DFT results

MoNi6Zn [P4/mmm]
functional: DFT (r2SCAN)
Vzz at the Mo nucleus: 3.06 ×10²¹ V/m²
EFG asymmetry parameter η at the Mo site: 0.00
absolute value of eQV_zz/h at the molybdenum nucleus: 1.63 MHz
highest NQR transition frequency for Mo: 0.488 MHz
Vzz at the Zn nucleus: 0.71 ×10²¹ V/m²
EFG asymmetry parameter η at the Zn site: 0.00

Zr6ON [P-31c]
functional: DFT (r2SCAN)
Vzz at the Zr nucleus: -6.69 ×10²¹ V/m²
EFG asymmetry parameter η at the Zr site: 0.28
absolute value of eQV_zz/h at the zirconium nucleus: 28.5 MHz
highest NQR transition frequency for Zr: 8.41 MHz
Vzz at the O nucleus: -0.16 ×10²¹ V/m²
EFG asymmetry parameter η at the O site: 0.00

BaAg6F12 [R-3m]
functional: DFT (r2SCAN)
Vzz at the Ag nucleus: 4.42 ×10²¹ V/m²
EFG asymmetry parameter η at the Ag site: 0.87
Vzz at the Ba nucleus: 9.48 ×10²¹ V/m²
EFG asymmetry parameter η at the Ba site: 0.01
absolute value of eQV_zz/h at the barium nucleus: 54.1 MHz
highest NQR transition frequency for Ba: 27.0 MHz

TlCuHgSe2 [P2/c, monoclinic]
functional: r2SCAN+rVV10
Vzz at the Se nucleus: 15.5 ×10²¹ V/m²
EFG asymmetry parameter η at the Se site: 0.45

LaMg3Pd2 [P6/mmm, hexagonal]
functional: DFT (r2SCAN)
Vzz at the La nucleus: 12.4 ×10²¹ V/m²
EFG asymmetry parameter η at the La site: 0.00
absolute value of eQV_zz/h at the lanthanum nucleus: 61.9 MHz
highest NQR transition frequency for La: 13.3 MHz
Vzz at the Mg nucleus: 1.72 ×10²¹ V/m²
EFG asymmetry parameter η at the Mg site: 0.30

LaAuGa [Pnma, orthorhombic]
functional: DFT (r2SCAN)
Vzz at the La nucleus: 1.99 ×10²¹ V/m²
EFG asymmetry parameter η at the La site: 0.25
absolute value of eQV_zz/h at the lanthanum nucleus: 9.90 MHz
highest NQR transition frequency for La: 2.11 MHz
Vzz at the Ga nucleus: 7.08 ×10²¹ V/m²
EFG asymmetry parameter η at the Ga site: 0.04

Mg2Hf3Zr2 [Cmmm, orthorhombic]
functional: DFT (r2SCAN)
Vzz at the Mg nucleus: -0.87 ×10²¹ V/m²
EFG asymmetry parameter η at the Mg site: 0.99
absolute value of eQV_zz/h at the magnesium nucleus: 4.18 MHz
highest NQR transition frequency for Mg: 1.11 MHz
Vzz at the Zr nucleus: 1.49 ×10²¹ V/m²
EFG asymmetry parameter η at the Zr site: 0.32

Cs4SeF2 [Cmcm, orthorhombic]
functional: r2SCAN+rVV10
Vzz at the Se nucleus: -6.40 ×10²¹ V/m²
EFG asymmetry parameter η at the Se site: 0.00
Vzz at the F nucleus: -0.70 ×10²¹ V/m²
EFG asymmetry parameter η at the F site: 0.96

La2FeNiSi4 [Amm2]
functional: DFT (r2SCAN)
Vzz at the Fe nucleus: 1.53 ×10²¹ V/m²
EFG asymmetry parameter η at the Fe site: 0.91
Vzz at the Ni nucleus: -0.98 ×10²¹ V/m²
EFG asymmetry parameter η at the Ni site: 0.20
absolute value of eQV_zz/h at the nickel nucleus: 3.86 MHz
highest NQR transition frequency for Ni: 1.94 MHz

LaCrAl11 [C2/m, monoclinic]
functional: DFT (r2SCAN)
Vzz at the La nucleus: -6.12 ×10²¹ V/m²
EFG asymmetry parameter η at the La site: 0.03
absolute value of eQV_zz/h at the lanthanum nucleus: 30.5 MHz
highest NQR transition frequency for La: 6.53 MHz
Vzz at the Cr nucleus: 1.10 ×10²¹ V/m²
EFG asymmetry parameter η at the Cr site: 0.12

MgPd5In2 [I4/mmm, tetragonal]
functional: DFT (r2SCAN)
Vzz at the Mg nucleus: 0.22 ×10²¹ V/m²
EFG asymmetry parameter η at the Mg site: 0.00
absolute value of eQV_zz/h at the magnesium nucleus: 1.06 MHz
highest NQR transition frequency for Mg: 0.317 MHz
Vzz at the In nucleus: -1.76 ×10²¹ V/m²
EFG asymmetry parameter η at the In site: 0.00

SrBi2O4 [C2/m, monoclinic]
functional: r2SCAN+rVV10
Vzz at the Sr nucleus: 5.02 ×10²¹ V/m²
EFG asymmetry parameter η at the Sr site: 0.48
absolute value of eQV_zz/h at the strontium nucleus: 37.1 MHz
highest NQR transition frequency for Sr: 6.06 MHz

Ti4Mo3Cu [Pmmm, orthorhombic]
functional: DFT (r2SCAN)
Vzz at the Cu nucleus: 3.13 ×10²¹ V/m²
EFG asymmetry parameter η at the Cu site: 0.59
absolute value of eQV_zz/h at the copper nucleus: 16.6 MHz
highest NQR transition frequency for Cu: 8.79 MHz

BaMn4O8 [I4/m, tetragonal]
functional: r2SCAN+U
Vzz at the Ba nucleus: 19.0 ×10²¹ V/m²
EFG asymmetry parameter η at the Ba site: 0.00
absolute value of eQV_zz/h at the barium nucleus: 108 MHz
highest NQR transition frequency for Ba: 54.2 MHz
Vzz at the Mn nucleus: 1.27 ×10²¹ V/m²
EFG asymmetry parameter η at the Mn site: 0.59

HfPd8Sb2 [Immm, orthorhombic]
functional: DFT (r2SCAN)
Vzz at the Hf nucleus: -1.35 ×10²¹ V/m²
EFG asymmetry parameter η at the Hf site: 0.80
absolute value of eQV_zz/h at the hafnium nucleus: 110 MHz
highest NQR transition frequency for Hf: 21.9 MHz
Vzz at the Sb nucleus: 2.63 ×10²¹ V/m²
EFG asymmetry parameter η at the Sb site: 0.79

YRuPdGe2 [I-4m2, tetragonal]
functional: DFT (r2SCAN)
Vzz at the Pd nucleus: 1.24 ×10²¹ V/m²
EFG asymmetry parameter η at the Pd site: 0.00
absolute value of eQV_zz/h at the palladium nucleus: 19.8 MHz
highest NQR transition frequency for Pd: 5.93 MHz
Vzz at the Ge nucleus: -5.19 ×10²¹ V/m²
EFG asymmetry parameter η at the Ge site: 0.44

Cs2RbBi2Br9 [P321, trigonal]
functional: r2SCAN+rVV10
Vzz at the Cs nucleus: 1.24 ×10²¹ V/m²
EFG asymmetry parameter η at the Cs site: 0.00
absolute value of eQV_zz/h at the cesium nucleus: 0.103 MHz
highest NQR transition frequency for Cs: 0.022 MHz
Vzz at the Rb nucleus: 0.73 ×10²¹ V/m²
EFG asymmetry parameter η at the Rb site: 0.00

Sr2NiF6 [P42/mnm, tetragonal]
functional: r2SCAN+U
Vzz at the Sr nucleus: 5.23 ×10²¹ V/m²
EFG asymmetry parameter η at the Sr site: 0.09
absolute value of eQV_zz/h at the strontium nucleus: 38.6 MHz
highest NQR transition frequency for Sr: 6.43 MHz
Vzz at the Ni nucleus: -0.84 ×10²¹ V/m²
EFG asymmetry parameter η at the Ni site: 0.27

ZrWB2 [Amm2, orthorhombic]
functional: DFT (r2SCAN)
Vzz at the Zr nucleus: -0.53 ×10²¹ V/m²
EFG asymmetry parameter η at the Zr site: 0.76
absolute value of eQV_zz/h at the zirconium nucleus: 2.24 MHz
highest NQR transition frequency for Zr: 0.615 MHz
Vzz at the W nucleus: 8.61 ×10²¹ V/m²
EFG asymmetry parameter η at the W site: 0.13

ordered Zr0.5Ti0.5PdCuIn [P-4m2, tetragonal]
functional: DFT (r2SCAN)
Vzz at the Zr nucleus: -0.89 ×10²¹ V/m²
EFG asymmetry parameter η at the Zr site: 0.00
absolute value of eQV_zz/h at the zirconium nucleus: 3.77 MHz
highest NQR transition frequency for Zr: 1.13 MHz
Vzz at the Ti nucleus: 0.66 ×10²¹ V/m²
EFG asymmetry parameter η at the Ti site: 0.00

Ca3AgP [Pnma]
functional: r2SCAN+rVV10
Vzz at the Ag nucleus: 7.15 ×10²¹ V/m²
EFG asymmetry parameter η at the Ag site: 0.48
Vzz at the P nucleus: -1.18 ×10²¹ V/m²
EFG asymmetry parameter η at the P site: 0.73

La2Mg3Sn2 [C2/m]
functional: DFT (r2SCAN)
Vzz at the La nucleus: 8.49 ×10²¹ V/m²
EFG asymmetry parameter η at the La site: 0.42
absolute value of eQV_zz/h at the lanthanum nucleus: 42.3 MHz
highest NQR transition frequency for La: 8.89 MHz
Vzz at the Sn nucleus: 8.55 ×10²¹ V/m²
EFG asymmetry parameter η at the Sn site: 0.92

GdAt2Cl [C2/m]
functional: r2SCAN+rVV10
Vzz at the Gd nucleus: -4.21 ×10²¹ V/m²
EFG asymmetry parameter η at the Gd site: 0.88
absolute value of eQV_zz/h at the gadolinium nucleus: 129 MHz
highest NQR transition frequency for Gd: 72.5 MHz
Vzz at the At nucleus: -32.7 ×10²¹ V/m²
EFG asymmetry parameter η at the At site: 0.19

Mn3O2F4 [Pmn21, orthorhombic]
functional: r2SCAN+U
Vzz at the O nucleus: -10.3 ×10²¹ V/m²
EFG asymmetry parameter η at the O site: 0.34
absolute value of eQV_zz/h at the oxygen nucleus: 6.39 MHz
highest NQR transition frequency for O: 1.87 MHz

ordered Zr0.75Ti0.25Sb [R3, rhombohedral]
functional: DFT (r2SCAN)
Vzz at the Zr nucleus: 2.80 ×10²¹ V/m²
EFG asymmetry parameter η at the Zr site: 0.30
absolute value of eQV_zz/h at the zirconium nucleus: 11.9 MHz
highest NQR transition frequency for Zr: 3.52 MHz
Vzz at the Ti nucleus: 1.73 ×10²¹ V/m²
EFG asymmetry parameter η at the Ti site: 0.00

Cs2NiP2S6 [P21/c, monoclinic]
functional: r2SCAN+rVV10
Vzz at the Cs nucleus: 4.68 ×10²¹ V/m²
EFG asymmetry parameter η at the Cs site: 0.73
absolute value of eQV_zz/h at the cesium nucleus: 0.388 MHz
highest NQR transition frequency for Cs: 0.079 MHz
Vzz at the Ni nucleus: 3.22 ×10²¹ V/m²
EFG asymmetry parameter η at the Ni site: 0.37

Sc2Ti4Al3C3 [C2/c, monoclinic]
functional: DFT (r2SCAN)
Vzz at the Sc nucleus: 2.49 ×10²¹ V/m²
EFG asymmetry parameter η at the Sc site: 0.15
absolute value of eQV_zz/h at the scandium nucleus: 13.3 MHz
highest NQR transition frequency for Sc: 2.84 MHz

C2H3CuN4 [P21/c]
functional: r2SCAN+rVV10
Vzz at the Cu nucleus: 17.8 ×10²¹ V/m²
EFG asymmetry parameter η at the Cu site: 0.07
absolute value of eQV_zz/h at the copper nucleus: 94.8 MHz
highest NQR transition frequency for Cu: 47.4 MHz

Ca2Zn7Ga [P-4m2, tetragonal]
functional: DFT (r2SCAN)
Vzz at the Ca nucleus: 1.00 ×10²¹ V/m²
EFG asymmetry parameter η at the Ca site: 0.33
absolute value of eQV_zz/h at the calcium nucleus: 0.989 MHz
highest NQR transition frequency for Ca: 0.210 MHz
Vzz at the Ga nucleus: -2.88 ×10²¹ V/m²
EFG asymmetry parameter η at the Ga site: 0.00

GaRhTaO6 [P42nm, tetragonal]
functional: DFT (r2SCAN)
Vzz at the Ga nucleus: 2.46 ×10²¹ V/m²
EFG asymmetry parameter η at the Ga site: 0.42
absolute value of eQV_zz/h at the gallium nucleus: 10.2 MHz
highest NQR transition frequency for Ga: 5.23 MHz
Vzz at the Rh nucleus: -14.9 ×10²¹ V/m²
EFG asymmetry parameter η at the Rh site: 0.27

CrPt9Zn2 [P4/mmm]
functional: DFT (r2SCAN)
Vzz at the Cr nucleus: 1.98 ×10²¹ V/m²
EFG asymmetry parameter η at the Cr site: 0.24
absolute value of eQV_zz/h at the chromium nucleus: 7.18 MHz
highest NQR transition frequency for Cr: 3.62 MHz
Vzz at the Zn nucleus: 0.12 ×10²¹ V/m²
EFG asymmetry parameter η at the Zn site: 0.59

Li2AgNpS4 [P2/m, monoclinic]
functional: DFT (r2SCAN)
Vzz at the Ag nucleus: -1.29 ×10²¹ V/m²
EFG asymmetry parameter η at the Ag site: 0.01